* V₄InZnC₂ in No. 187: PBEsol E_form -0.43 eV per atom
* K₂LaYO₄ in No. 10: HSE06+BSE n(589 nm) with excitonic effects 1.993
* ZrTi₂AgN in No. 123, +2% [110] uniaxial strain: PET-OMAD-S (machine-learned potential) energy relative to the unstrained structure 3.840 meV per atom, applied uniaxial stress (σ > 0 for tension) 4.154 GPa
* Bi₂Sb₂S₂TeSe₃ in No. 8: r2SCAN+D3(BJ) mean bond length at the Te site for 3-fold coordination 2.991 Å, mean bond length at the Se site for 3-fold coordination 2.955 Å